The oxygen self-interstitial paired with the oxygen self-interstitial (O(i)–O(i)) in α-quartz SiO2 (charge -1, spin 1/2, about C1 symmetry, nucleus: O with 1 O at 1.31 Å and 1 Si at 2.03 Å, part of the defect and with the most spin) was studied in DD-PBE0 on HSE06 geometries, where its isotropic ¹⁷O HFCC equals -62.6 MHz, its ¹⁷O anisotropic hfi parameter (A∥ − a)/2 equals -94.7 MHz and its Voronoi atomic spin population ρ equals 0.531 electrons.
Within PBEsol on HSE06 geometries, a missing aluminum atom (V(Al)) in theta-Al2O3 (C2/m) (charge -1, spin 1, on the Al site with 4 O at a mean 1.77 Å, about C2h symmetry, nucleus: O with 2 Al at 1.89 Å, with the most spin, mean of 2 alike) is found to have an isotropic ¹⁷O HFCC of -15.3 MHz, a ¹⁷O anisotropic hfi parameter (A∥ − a)/2 of -53.5 MHz, a ¹⁷O NQCC of -11.8 MHz and a Voronoi atomic spin population ρ of 0.725 electrons.